First-principles data

HSE06 on r2SCAN geometries predicts that an O atom (bonded to 1 In and 2 Ga; 2.69 Å from the defect) at an O vacancy holding two H (charge +2; as one H on metal and a hydroxyl; the missing O was bonded to 1 In, 1 Ga and 2 Zn; nearest metals Ga at 1.8 Å, In at 2.1 Å, Zn at 2.4 Å, Zn at 2.5 Å and In at 3.5 Å) in amorphous InGaZnO4 (cooled at 270 K/ps) (remark: such values missed their lab check; a learned potential made the glass) has a nuclear quadrupole coupling constant C_Q of ¹⁷O of 6.21 MHz.